## coincidence interface of NiAl(110) with Al-terminated α-Al2O3(0001), 8:5 coincidence cell, rotation angle 0°, Al2O3 strained by -1.8% and -3.7%
r2SCAN+rVV10 results
remark: not checked against measurements; an idealized interface; the partner is strained, as a thick film wouldn't be; a lower structure may exist; the conductor's atoms have changed the termination
W_sep, cleavage plane in NiAl behind its interfacial layer: 3.85 J m-2

## sinoite (disilicon dinitride oxide), point defect Gd_Si
HSE results
shortest Gd–O bond length, q = +3: 2.10 angstrom
magnitude of the Gd displacement from its lattice site for defect charge +3: 2.46 angstrom
shortest Gd–O bond length, q = 0: 2.08 angstrom
magnitude of the Gd displacement from its lattice site for defect charge 0: 0.98 angstrom
shortest Gd–O bond length, q = -1: 2.07 angstrom
magnitude of the Gd displacement from its lattice site for defect charge -1: 0.42 angstrom

## InGaZnO4 in the amorphous state, interstitial H (charge 0; as H on metal; nearest metals Zn at 1.7 Å, Zn at 2.0 Å, Ga at 2.7 Å, Zn at 2.9 Å and In at 3.2 Å)
LAK on r2SCAN geometries results
remark: not checked against measurements; a learned potential made the glass; this form is never the stable one in HSE06
standard deviation of the complete electron paramagnetic resonance line shape from hyperfine coupling to indium, gallium and hydrogen nuclei: 16.7 mT
rms EPR linewidth ΔB_rms (whole pattern, In, Ga and H hyperfine structure, top-contributing nucleus left out): 5.6 mT
unpaired-spin participation ratio relative to the cell size (about 170 atoms): 0.037

## H-covered 4H-SiC(000-1) with bilayer steps, reaction H* + H* → H2(g) (recombinative desorption) at an atom of a step's edge and a top atom bonded to it (Si-H and C-H), 2.62 nm² cell
RPBE//r2SCAN+rVV10 results
remark: not checked against measurements
E_rxn to fully separated products: 2.53 eV
ΔEr to the adsorbed product state, prior to desorption: 2.58 eV
E_des (product): -0.05 eV

## aqueous silicon–hydrogen bond oxidation in the Si(SiH3)3–H cluster model of Si with HO2⁻ as the oxidant, 3 additional explicit water molecules, 1 M etchant, stepwise oxidation
PBE0-D3(BJ)/SMD//B3LYP-D4 results
remark: this method missed its lab check; the change with temperature is unreliable
log10 of the Eyring rate constant per bond (s⁻¹) at 80 °C and 1 M etchant: 0.2

## cubic elemental silicon (Si) (#227), cleavage fracture on a (111) plane decorated with As_Si substitutional defects, Γ_As = 1.95 nm⁻² (1 per 4 primitive 2D cells), cell charge q = 0, cleaved between atomic planes spaced by 2.36 Å
r²SCAN results
rigid decohesion energy at an opening of 2.2 Å: 2.565 J m-2
unrelaxed cleavage energy at full separation: 2.685 J m-2

## an isolated pair of neutral Ne and Tc atoms, lowest electronic state found, relative to the separate atoms
scalar-relativistic r2SCAN results
remark: not checked against measurements; r2SCAN's free Tc atom has a configuration that isn't the lowest in CCSD(T)
pair potential V(r) at r = 0.8 Å: 163.0 eV
pair potential V(r) at r = 0.9 Å: 104.4 eV
pair potential V(r) at r = 1 Å: 68.77 eV
pair potential V(r) at r = 1.1 Å: 45.78 eV
pair potential V(r) at r = 1.2 Å: 30.01 eV
pair potential V(r) at r = 1.3 Å: 19.48 eV

## amorphous SiO2 film surface with an areal OH density of 4.1/nm², reaction O-H* + HfCl4 → O-HfCl3* + HCl at a full inhibitor layer of 2,2,6,6-tetramethyl-3,5-heptanedione (enol) (bound by Hthd + OH* → C11H19O2* + H2O; 1.4 per nm²), less one molecule per cell,, 1.45 nm² supercell, gas pressure 10 Pa
transition-state theory on ωB97M-V//r2SCAN+rVV10 results
remark: not checked against measurements; one patch of a glass that a learned potential made; the slab has a lower form; with estimated vibrations
Arrhenius activation energy for reaction from the adsorbed state (250 °C): 0.59 eV
log10 of the first-order rate constant for reaction of the adsorbed species, in s⁻¹, at 250 °C: 7.5
log10 kr (reverse reaction, kr in s⁻¹) at 250 °C: 11.9
kB T² d ln k_des/dT for the gaseous product at 250 °C: 0.27 eV
lg(k_des/s⁻¹) for gaseous product desorption, T = 250 °C: 13.0
log10 of the reactive sticking coefficient at 250 °C: 0.0

## the reaction RhCl(PF3)2* + Al* → Rh(PF3)2* + AlCl* on Al/Rh-terminated RhAl(110)
rev-vdW-DF2 results
remark: this method missed its lab check
transition-state energy relative to the separately adsorbed reactants: 0.16 eV

## a parallel bilayer of MoSe2 on WSe2 in AbA BcB stacking, sites lettered from the bottom, anions in capitals, strained to a common lattice, in an applied vertical field D/ε0, positive upward, atoms held fixed, steps are vacuum above minus below, without the applied field's own drop
DFT-LDA results
remark: not checked against measurements
ΔV at D/ε0 = -2 V/nm: -2362.0 mV
ΔV at D/ε0 = -1 V/nm: -1237.6 mV
ΔV at D/ε0 = -0.4 V/nm: -562.9 mV
ΔV at D/ε0 = 0 V/nm: -113.4 mV
ΔV at D/ε0 = 0.4 V/nm: 336.1 mV
ΔV at D/ε0 = 1 V/nm: 1010.5 mV

## surface reaction CHCHCHCHC(C)O(ads) + O(ads) → CCHCHCHC(C)O(ads) + OH(ads) on Ir(211)
RPBE//rev-vdW-DF2 results
remark: a much lower path may exist
transition-state energy relative to the separately adsorbed reactants: 1.94 eV

## atomic N adsorbed on Rh(111) precovered with 11.9 F per nm², 1.01 nm² cell
rev-vdW-DF2 results
sum of net atomic Bader charges over the adsorbate: -0.52 e
work function change upon adsorption, ΔΦ: 0.20 eV
highest harmonic wavenumber of the adsorbate: 548 cm^-1

## perovskite CaTiO3, (110) film at -2% biaxial strain, space group Pnma, pseudocubic axes a ≤ b, single domain at 0 K and fixed strain
GGA-PBEsol results
remark: the same calculation in r2SCAN+rVV10 missed its lab check; a very soft mode makes the permittivity uncertain normal to the film; functionals disagree over twofold along one direction; r2SCAN+rVV10 overestimates undoped CaTiO3's permittivity
average static permittivity ⟨εs⟩: 1330
total (electronic + ionic) out-of-plane dielectric constant: 2270
static relative permittivity along the a axis: 1950
static relative permittivity along the b axis: 1950
static k value in the c direction: 89.8

## polar orthorhombic (Pca21) ZrO2 with Ca on 3.12% of the cation sites and compensating vacancies on 1.56% of the O sites, (001) layer biaxially strained by 0%, one Zr31CaO63 quasirandom cell, no configurational averaging
r2SCAN+rVV10 results
average Born effective charge of Ca: 2.55 e
average Born effective charge of Zr: 5.34 e
average Born effective charge of O: -2.67 e

## amorphous HfO2 film surface with an areal OH density of 6.7/nm², H2O adsorbed on a full inhibitor layer of acetic acid (bound by AcOH + OH* → C2H3O2* + H2O; 6.7 per nm²), lateral cell area: 1.19 nm²
r2SCAN+rVV10 results
remark: one patch of a glass that a learned potential made
dipole moment change per cell upon adsorption (positive end outward = positive): -0.21 e Å
zero-point energy (ZPE) contribution to the adsorption energy: 0.11 eV

## gaseous SiCl3(Me-amd), name: trichloro(N,N'-dimethylacetamidinato)silane
binary-encounter-Bethe (BEB) theory on Hartree-Fock orbitals with an ωB97M-V threshold results
remark: not checked against measurements
maximum total electron ionization cross section σ_max: 25.0 Å²
peak position of the electron-impact ionization cross section: 74 eV

## gaseous InMe(OMe)2, name: dimethoxo(methyl)indium
ωB97X-D3(BJ) results
distance from central In to ligand C: 2.113 angstrom
distance from central In to ligand O: 1.984 angstrom
θ_C-In-O: 122 deg
angle subtended at In by two O atoms: 115 deg

## Ru(0001), with a quarter layer of O in hcp hollows (2×2), P atom (in PH2; bonded to 2 H, and to 3 Ru of the surface) of reacted PH3 (split into PH2 (on Ru) and H (on Ru)), coverage 0.99 per nm²
r2SCAN ΔSCF on r2SCAN+rVV10 geometries results
remark: its lab check passed, but had no case like this; other products may be lower
EB(P 2p3/2) (EF = 0, calibrated to one experimental line): 129.50 eV

## Co(0001) (clean surface), surface Co atom (bonded to 9 Co, and to Cl and Mo of the adsorbate; 0.2 Å above the adsorbate-free surface's top heavy atom) beside reacted MoOCl4 (split into Cl2MoO (on Co) and 2 × Cl (on Co)), 1.19 nm⁻² coverage
r2SCAN ΔSCF on r2SCAN+rVV10 geometries results
remark: its lab check passed, but had no case like this; other products may be lower; about the mean of a spin-split line
Co 2p3/2 chemical shift referenced to the substrate's own Co 2p3/2 line: -0.06 eV
initial-state contribution to the Co 2p3/2 core-level shift relative to the substrate peak: -0.07 eV
ΔBE_final(Co 2p3/2) vs. substrate peak: 0.01 eV

## pre-reaction complex of the gas-phase ligand exchange InCl3 + Zn(C2H5)2 → In(C2H5)Cl2 + Zn(C2H5)Cl, 2S+1 = 1
PW6B95-D3(BJ)//ωB97X-D3(BJ) results
remark: not checked against measurements
enthalpy minus the summed enthalpies of the isolated reactants, all at 298 K: -37.2 kJ mol⁻¹

## one Rh adatom on free-standing monolayer 1T-PtSe2 with one Pt vacancy
HSE06+rVV10 on r2SCAN+rVV10 geometries results
remark: the same calculation in r2SCAN+rVV10 missed its lab check; may not be converged
energy at the top of the pass-through barrier, relative to the atom far from the sheet: -3.01 eV
saddle-point energy for permeation through the sheet, relative to an adatom on the pristine sheet: -0.52 eV

## gas-phase reaction AlMe2(iPr-amd) → AlMe2 + iPr-amd, iPr-amd: N,N'-diisopropylacetamidinato
CCSD(T)//PBE0-D3(BJ) results
remark: not checked against measurements
BDE_298: 511.0 kJ mol⁻¹

## wurtzite ZnO (P63mc), N on O's site next to a vacancy of Zn, charge 0, spin 1/2, about C1 symmetry, nucleus: O with 1 N at 1.37 Å and 2 Zn at 2.06 to 2.07 Å, part of the defect, 1.37 Å from the atom with the most spin
DD-PBE0 on HSE06 geometries results
remark: this charge is never the stable one
¹⁷O Fermi contact term: -32.2 MHz
oxygen-17 anisotropic hyperfine constant b, defined by A∥ = a + 2b: -40.3 MHz
¹⁷O quadrupolar coupling constant CQ: -11.4 MHz
Voronoi spin population of the atom: 0.222 electrons

## amorphous In-Zn-O with In:Zn = 1:1, O atom (bonded to 3 In and 1 Zn; 3.14 Å from the defect) at interstitial H (charge -1; as a hydroxyl; nearest metals In at 2.6 Å, In at 2.6 Å, Zn at 2.7 Å, In at 2.7 Å and Zn at 2.7 Å)
HSE06 on r2SCAN geometries results
remark: such values missed their lab check; a learned potential made the glass; the structure isn't a minimum in HSE06; it may ionize in a larger cell; metals trap two of the electrons, and in HSE06 such forms are almost never as stable as charge +1; includes a lasting rearrangement of the glass
¹⁷O quadrupolar coupling constant C_Q: 2.24 MHz

## gas-phase electron-impact dissociative ionization PF5 + e⁻ → F⁺ + PF4 + 2e⁻
CCSD(T)//ωB97X-D3(BJ) results
remark: not checked against measurements
reaction threshold energy from thermochemistry at 0 K: 23.02 eV

## β-Si3N4(0001) with surface densities of 6.0 nm⁻² for NH2 and 6.0 nm⁻² for NH, band of the N-H stretch of weakly hydrogen-bonded NH2 bonded to Hf and Si (the higher in wavenumber of 2 such; one mode per cell) at the reacting site after the step N-HfCl3* + NH3 → N-HfCl2(NH2)* + HCl (earlier: HfCl4 binds at N-H and loses Cl as HCl), lateral cell size 1.5 nm²
GGA-PBEsol results
remark: not checked against measurements; the product may have lower forms; rough, from few k-points
in-plane IR intensity per cell (x + y): 220 km/mol

## cleavage of hydrogen from surface-bound CH3CHC, with CH2CHC and H both staying adsorbed, on RuAl(100) terminated by aluminum
harmonic transition-state theory on r2SCAN+rVV10//rev-vdW-DF2 results
remark: the same calculation in rev-vdW-DF2 missed its lab check on barriers
log10 of the forward rate constant in s⁻¹ at 200 °C: 0.7
log10 of the forward rate constant in s⁻¹ at 300 °C: 2.6
log10 of the forward rate constant in s⁻¹ at 400 °C: 4.1
lg(k_rev/s⁻¹) at 300 °C, site-normalised, unit coverages: 3.3

## aqueous [In(OH)(H2O)5]²⁺ ion, geometry: octahedral, multiplicity: 1
B3LYP-D4/C-PCM with no outer waters results
highest harmonic frequency: 3802 cm^-1

## β-Ga2O3 (C2/m) with 4.17% Ta occupancy of the Ga sublattice (N_Ta = 1.6×10²¹ cm⁻³), periodic neutral impurity centers, 6 O in the first coordination shell, pristine r2SCAN lattice vectors, non-SOC calculation
LAK on r2SCAN geometries results
remark: not checked against measurements
mean energy of the minority-spin Ta d level in the conduction band (above the valence band edge): 5.56 eV
bottom of the minority-spin Ta d level in the conduction band (above the valence band edge): 5.25 eV
top of the minority-spin Ta d level in the conduction band (above the valence band edge): 5.91 eV
occupancy of the minority-spin Ta d level in the conduction band: 0.0 %
share on Ta of the minority-spin Ta d level in the conduction band: 64 %

## isolated Ni atom on substrate-free 1T-HfSe2 single layer with a cross-layer Se vacancy pair on nearest-neighbour top and bottom sites
RPBE on r2SCAN+rVV10 geometries results
remark: not checked against measurements; the empty opening is metastable
through-plane migration barrier across the sheet from the landing site: 1.08 eV

## gold cluster (n = 3) on a bare alpha-phase Al2O3(0001) substrate, lowest-energy structure found, unreacted with the surface
GGA-PBEsol results
remark: the same calculation in r2SCAN+rVV10 missed its lab check; the flat form isn't level
cluster binding energy per atom vs. separated adatoms on the surface (positive = bound): 1.27 eV
dissociation energy for loss of one atom as an isolated adatom: 1.36 eV
E/atom above the bulk metal: 1.45 eV
binding energy per atom relative to free atoms (positive = bound): 2.28 eV

## periodic stack of TiO2 and SiO2 (101) layers sharing one rutile lattice, P21/c phase, 2/2 cation-layer periodicity, no external stress
r2SCAN+rVV10 results
remark: not checked against measurements
⟨Ti–X⟩ bond length: 1.927 angstrom
shortest Ti–X bond (X = any bonded atom): 1.837 angstrom
Ti effective coordination number: 5.8
greatest distance of any Ti atom from its ideal site: 0.18 angstrom
⟨Si–X⟩ bond length: 1.795 angstrom
shortest Si–X bond (X = any bonded atom): 1.737 angstrom